DFT results

[LAK on r2SCAN geometries] amorphous InGaZnO4 quenched at 3 K/ps, In atom (neighbours O at 2.13, 2.16, 2.16, 2.17, 2.25 and 2.27 Å; nearest metal Zn at 3.00 Å; 2.47 Å from the defect) at interstitial H (charge +1; as a hydroxyl; nearest metals Zn at 2.3 Å, Ga at 2.4 Å, In at 2.5 Å, In at 2.8 Å and Zn at 3.0 Å) (remark: such values missed their lab check, which had only other elements; a learned potential made the glass; includes a lasting rearrangement of the glass): C_Q(¹¹⁵In) = -138 MHz, η_Q = 0.52